With r2SCAN+U, we obtain for orthorhombic LiMn$_4$O$_8$ (P2$_1$2$_1$2$_1$, No. 19) a bulk modulus divided by modulus of rigidity of 1.78, a longitudinal wave speed c$_L$ of 6.98 km s⁻¹, a shear sound velocity of 3.95 km s⁻¹, an average elastic wave velocity v$_m$ of 4.40 km s⁻¹, a Debye temperature θ$_D$ of 598 K and a lower limit of lattice thermal conductivity of 1.7 W/m-K.
Calculations on tetragonal BaRu$_2$Ga$_2$B (P4/mmm, No. 123) with r2SCAN meta-GGA (remark: metallic, and in good metals electrons carry most of the heat) yield a bulk modulus divided by modulus of rigidity of 1.25, a longitudinal wave speed c$_L$ of 5.01 km s⁻¹, a shear sound velocity of 3.11 km s⁻¹, an average elastic wave velocity v$_m$ of 3.43 km s⁻¹, a Debye temperature θ$_D$ of 389 K and a lower limit of lattice thermal conductivity of 0.91 W/m-K.
Calculations on La9Al3O2 (P-3m1) with r2SCAN meta-GGA (remark: metallic, and in good metals electrons carry most of the heat) yield a bulk modulus divided by modulus of rigidity of 1.61, a longitudinal wave speed c$_L$ of 3.94 km s⁻¹, a shear sound velocity of 2.29 km s⁻¹, an average elastic wave velocity v$_m$ of 2.55 km s⁻¹, a Debye temperature θ$_D$ of 251 K and a lower limit of lattice thermal conductivity of 0.52 W/m-K.
Calculations on Ti3GaAl2 (Cmmm) with r2SCAN meta-GGA (remark: metallic, and in good metals electrons carry most of the heat) yield a bulk modulus divided by modulus of rigidity of 1.56, a longitudinal wave speed c$_L$ of 7.00 km s⁻¹, a shear sound velocity of 4.12 km s⁻¹, an average elastic wave velocity v$_m$ of 4.57 km s⁻¹, a Debye temperature θ$_D$ of 541 K and a lower limit of lattice thermal conductivity of 1.3 W/m-K.
Calculations on tetragonal HfTiSi$_2$O$_8$ (I$\bar{4}$m2, No. 119) with r2SCAN meta-GGA yield a bulk modulus divided by modulus of rigidity of 2.08, a longitudinal wave speed c$_L$ of 8.37 km s⁻¹, a shear sound velocity of 4.53 km s⁻¹, an average elastic wave velocity v$_m$ of 5.05 km s⁻¹, a Debye temperature θ$_D$ of 692 K and a lower limit of lattice thermal conductivity of 2.1 W/m-K.
Calculations on orthorhombic Ca$_6$PdAu$_5$ (Cmmm, No. 65) with r2SCAN meta-GGA (remark: metallic, and in good metals electrons carry most of the heat) yield a bulk modulus divided by modulus of rigidity of 2.49, a longitudinal wave speed c$_L$ of 3.30 km s⁻¹, a shear sound velocity of 1.69 km s⁻¹, an average elastic wave velocity v$_m$ of 1.89 km s⁻¹, a Debye temperature θ$_D$ of 198 K and a lower limit of lattice thermal conductivity of 0.46 W/m-K.
Calculations on monoclinic KBe$_2$B$_3$O$_7$ (C2/c, No. 15) with r2SCAN meta-GGA yield a bulk modulus divided by modulus of rigidity of 1.46, a longitudinal wave speed c$_L$ of 6.87 km s⁻¹, a shear sound velocity of 4.11 km s⁻¹, an average elastic wave velocity v$_m$ of 4.55 km s⁻¹, a Debye temperature θ$_D$ of 616 K and a lower limit of lattice thermal conductivity of 1.7 W/m-K.
Calculations on monoclinic MgAlO(PO$_4$) (P2$_1$/c, No. 14) with r2SCAN meta-GGA yield a bulk modulus divided by modulus of rigidity of 1.93, a longitudinal wave speed c$_L$ of 7.50 km s⁻¹, a shear sound velocity of 4.15 km s⁻¹, an average elastic wave velocity v$_m$ of 4.62 km s⁻¹, a Debye temperature θ$_D$ of 594 K and a lower limit of lattice thermal conductivity of 1.6 W/m-K.
Calculations on orthorhombic ZrTiCo$_{11}$ (Imm2, No. 44) with r2SCAN meta-GGA (remark: metallic, and in good metals electrons carry most of the heat) yield a bulk modulus divided by modulus of rigidity of 2.37, a longitudinal wave speed c$_L$ of 6.00 km s⁻¹, a shear sound velocity of 3.12 km s⁻¹, an average elastic wave velocity v$_m$ of 3.49 km s⁻¹, a Debye temperature θ$_D$ of 452 K and a lower limit of lattice thermal conductivity of 1.3 W/m-K.
With r2SCAN meta-GGA, we obtain for tetragonal HfZrPd (P4/nmm, No. 129) (remark: metallic, and in good metals electrons carry most of the heat) a bulk modulus divided by modulus of rigidity of 2.54, a longitudinal wave speed c$_L$ of 4.43 km s⁻¹, a shear sound velocity of 2.25 km s⁻¹, an average elastic wave velocity v$_m$ of 2.53 km s⁻¹, a Debye temperature θ$_D$ of 279 K and a lower limit of lattice thermal conductivity of 0.68 W/m-K.
Calculations on tetragonal La$_2$Rh$_2$Pd$_4$B (P4/mmm, No. 123) with r2SCAN meta-GGA (remark: metallic, and in good metals electrons carry most of the heat) yield a bulk modulus divided by modulus of rigidity of 2.70, a longitudinal wave speed c$_L$ of 4.57 km s⁻¹, a shear sound velocity of 2.28 km s⁻¹, an average elastic wave velocity v$_m$ of 2.55 km s⁻¹, a Debye temperature θ$_D$ of 296 K and a lower limit of lattice thermal conductivity of 0.77 W/m-K.
Calculations on tetragonal Ba$_2$VO$_4$ (I4/mmm, No. 139) with r2SCAN+U yield a bulk modulus divided by modulus of rigidity of 1.99, a longitudinal wave speed c$_L$ of 5.26 km s⁻¹, a shear sound velocity of 2.89 km s⁻¹, an average elastic wave velocity v$_m$ of 3.22 km s⁻¹, a Debye temperature θ$_D$ of 387 K and a lower limit of lattice thermal conductivity of 1.0 W/m-K.
With r2SCAN meta-GGA, we obtain for perovskite-type YRh$_3$B (Pm$\bar{3}$m, No. 221) (remark: metallic, and in good metals electrons carry most of the heat) a bulk modulus divided by modulus of rigidity of 2.08, a longitudinal wave speed c$_L$ of 5.85 km s⁻¹, a shear sound velocity of 3.17 km s⁻¹, an average elastic wave velocity v$_m$ of 3.53 km s⁻¹, a Debye temperature θ$_D$ of 431 K and a lower limit of lattice thermal conductivity of 1.1 W/m-K.
With r2SCAN meta-GGA, we obtain for tetragonal CrAgAu$_6$ (P4/mmm, No. 123) (remark: metallic, and in good metals electrons carry most of the heat) a bulk modulus divided by modulus of rigidity of 5.42, a longitudinal wave speed c$_L$ of 3.28 km s⁻¹, a shear sound velocity of 1.26 km s⁻¹, an average elastic wave velocity v$_m$ of 1.43 km s⁻¹, a Debye temperature θ$_D$ of 165 K and a lower limit of lattice thermal conductivity of 0.48 W/m-K.
With r2SCAN+rVV10, we obtain for K6SnI8 (Fm-3m) a bulk modulus divided by modulus of rigidity of 1.92, a longitudinal wave speed c$_L$ of 2.45 km s⁻¹, a shear sound velocity of 1.36 km s⁻¹, an average elastic wave velocity v$_m$ of 1.51 km s⁻¹, a Debye temperature θ$_D$ of 127 K and a lower limit of lattice thermal conductivity of 0.23 W/m-K.
With r2SCAN meta-GGA, we obtain for monoclinic SrPdP$_6$ (C2/m, No. 12) a bulk modulus divided by modulus of rigidity of 1.82, a longitudinal wave speed c$_L$ of 4.71 km s⁻¹, a shear sound velocity of 2.65 km s⁻¹, an average elastic wave velocity v$_m$ of 2.95 km s⁻¹, a Debye temperature θ$_D$ of 315 K and a lower limit of lattice thermal conductivity of 0.72 W/m-K.
With r2SCAN meta-GGA, we obtain for rhombohedral CdGa$_4$As$_4$Se (R3m, No. 160) a bulk modulus divided by modulus of rigidity of 1.76, a longitudinal wave speed c$_L$ of 4.69 km s⁻¹, a shear sound velocity of 2.67 km s⁻¹, an average elastic wave velocity v$_m$ of 2.97 km s⁻¹, a Debye temperature θ$_D$ of 307 K and a lower limit of lattice thermal conductivity of 0.67 W/m-K.
With r2SCAN meta-GGA, we obtain for tetragonal Ni$_2$ZnGe (P4/mmm, No. 123) (remark: metallic, and in good metals electrons carry most of the heat) a bulk modulus divided by modulus of rigidity of 4.01, a longitudinal wave speed c$_L$ of 5.09 km s⁻¹, a shear sound velocity of 2.20 km s⁻¹, an average elastic wave velocity v$_m$ of 2.49 km s⁻¹, a Debye temperature θ$_D$ of 325 K and a lower limit of lattice thermal conductivity of 1.0 W/m-K.
With r2SCAN meta-GGA, we obtain for monoclinic CoGaSn (C2/m, No. 12) (remark: metallic, and in good metals electrons carry most of the heat) a bulk modulus divided by modulus of rigidity of 1.75, a longitudinal wave speed c$_L$ of 4.59 km s⁻¹, a shear sound velocity of 2.61 km s⁻¹, an average elastic wave velocity v$_m$ of 2.90 km s⁻¹, a Debye temperature θ$_D$ of 341 K and a lower limit of lattice thermal conductivity of 0.85 W/m-K.
Calculations on alpha-PbAlO(BO$_3$) with r2SCAN meta-GGA yield a bulk modulus divided by modulus of rigidity of 1.63, a longitudinal wave speed c$_L$ of 5.00 km s⁻¹, a shear sound velocity of 2.91 km s⁻¹, an average elastic wave velocity v$_m$ of 3.23 km s⁻¹, a Debye temperature θ$_D$ of 424 K and a lower limit of lattice thermal conductivity of 1.2 W/m-K.
With r2SCAN meta-GGA, we obtain for tetragonal V$_2$CrMn$_3$ (P4/mmm, No. 123) (remark: metallic, and in good metals electrons carry most of the heat) a bulk modulus divided by modulus of rigidity of 1.08, a longitudinal wave speed c$_L$ of 5.68 km s⁻¹, a shear sound velocity of 3.66 km s⁻¹, an average elastic wave velocity v$_m$ of 4.02 km s⁻¹, a Debye temperature θ$_D$ of 500 K and a lower limit of lattice thermal conductivity of 1.3 W/m-K.
Calculations on monoclinic Sr$_4$Ga(CN$_2$)N$_3$ (P2$_1$/c, No. 14) with r2SCAN meta-GGA yield a bulk modulus divided by modulus of rigidity of 1.69, a longitudinal wave speed c$_L$ of 5.07 km s⁻¹, a shear sound velocity of 2.92 km s⁻¹, an average elastic wave velocity v$_m$ of 3.24 km s⁻¹, a Debye temperature θ$_D$ of 377 K and a lower limit of lattice thermal conductivity of 0.93 W/m-K.
With r2SCAN meta-GGA, we obtain for tetragonal KCuC$_2$ (P4$_2$/mmc, No. 131) a bulk modulus divided by modulus of rigidity of 2.07, a longitudinal wave speed c$_L$ of 4.81 km s⁻¹, a shear sound velocity of 2.61 km s⁻¹, an average elastic wave velocity v$_m$ of 2.91 km s⁻¹, a Debye temperature θ$_D$ of 307 K and a lower limit of lattice thermal conductivity of 0.70 W/m-K.
With r2SCAN meta-GGA, we obtain for cubic CaIn$_2$O$_4$ (Fd$\bar{3}$m, No. 227) a bulk modulus divided by modulus of rigidity of 3.32, a longitudinal wave speed c$_L$ of 5.87 km s⁻¹, a shear sound velocity of 2.72 km s⁻¹, an average elastic wave velocity v$_m$ of 3.07 km s⁻¹, a Debye temperature θ$_D$ of 376 K and a lower limit of lattice thermal conductivity of 1.1 W/m-K.
With r2SCAN+U, we obtain for trigonal ScCrTeO$_6$ (P$\bar{3}$1c, No. 163) a bulk modulus divided by modulus of rigidity of 1.85, a longitudinal wave speed c$_L$ of 7.63 km s⁻¹, a shear sound velocity of 4.28 km s⁻¹, an average elastic wave velocity v$_m$ of 4.76 km s⁻¹, a Debye temperature θ$_D$ of 634 K and a lower limit of lattice thermal conductivity of 1.8 W/m-K.
With r2SCAN meta-GGA, we obtain for LaYCo4B4 (P4/mmm) (remark: metallic, and in good metals electrons carry most of the heat) a bulk modulus divided by modulus of rigidity of 1.50, a longitudinal wave speed c$_L$ of 6.42 km s⁻¹, a shear sound velocity of 3.82 km s⁻¹, an average elastic wave velocity v$_m$ of 4.22 km s⁻¹, a Debye temperature θ$_D$ of 542 K and a lower limit of lattice thermal conductivity of 1.5 W/m-K.
With r2SCAN meta-GGA, we obtain for orthorhombic Zr$_2$B$_3$ (Cmcm, No. 63) (remark: metallic, and in good metals electrons carry most of the heat) a bulk modulus divided by modulus of rigidity of 1.12, a longitudinal wave speed c$_L$ of 8.60 km s⁻¹, a shear sound velocity of 5.50 km s⁻¹, an average elastic wave velocity v$_m$ of 6.04 km s⁻¹, a Debye temperature θ$_D$ of 795 K and a lower limit of lattice thermal conductivity of 2.1 W/m-K.
With r2SCAN meta-GGA, we obtain for tetragonal Ca$_2$GaSn$_4$ (I4/mmm, No. 139) (remark: metallic, and in good metals electrons carry most of the heat) a bulk modulus divided by modulus of rigidity of 1.92, a longitudinal wave speed c$_L$ of 3.71 km s⁻¹, a shear sound velocity of 2.06 km s⁻¹, an average elastic wave velocity v$_m$ of 2.29 km s⁻¹, a Debye temperature θ$_D$ of 226 K and a lower limit of lattice thermal conductivity of 0.48 W/m-K.
With r2SCAN meta-GGA, we obtain for La3Zn3Si (Imm2) (remark: metallic, and in good metals electrons carry most of the heat) a bulk modulus divided by modulus of rigidity of 2.15, a longitudinal wave speed c$_L$ of 3.83 km s⁻¹, a shear sound velocity of 2.05 km s⁻¹, an average elastic wave velocity v$_m$ of 2.29 km s⁻¹, a Debye temperature θ$_D$ of 231 K and a lower limit of lattice thermal conductivity of 0.51 W/m-K.
Calculations on monoclinic Y$_2$NiB$_4$O$_{10}$ (P2$_1$/c, No. 14) with r2SCAN+U yield a bulk modulus divided by modulus of rigidity of 1.66, a longitudinal wave speed c$_L$ of 8.88 km s⁻¹, a shear sound velocity of 5.13 km s⁻¹, an average elastic wave velocity v$_m$ of 5.70 km s⁻¹, a Debye temperature θ$_D$ of 815 K and a lower limit of lattice thermal conductivity of 2.5 W/m-K.
With r2SCAN meta-GGA, we obtain for Ca3NbN3 (Cmcm) a bulk modulus divided by modulus of rigidity of 1.79, a longitudinal wave speed c$_L$ of 6.51 km s⁻¹, a shear sound velocity of 3.68 km s⁻¹, an average elastic wave velocity v$_m$ of 4.10 km s⁻¹, a Debye temperature θ$_D$ of 474 K and a lower limit of lattice thermal conductivity of 1.2 W/m-K.
With r2SCAN meta-GGA, we obtain for tetragonal Ca$_2$Pd$_4$GaSn$_3$ (P$\bar{4}$m2, No. 115) (remark: metallic, and in good metals electrons carry most of the heat) a bulk modulus divided by modulus of rigidity of 5.61, a longitudinal wave speed c$_L$ of 3.78 km s⁻¹, a shear sound velocity of 1.43 km s⁻¹, an average elastic wave velocity v$_m$ of 1.63 km s⁻¹, a Debye temperature θ$_D$ of 174 K and a lower limit of lattice thermal conductivity of 0.48 W/m-K.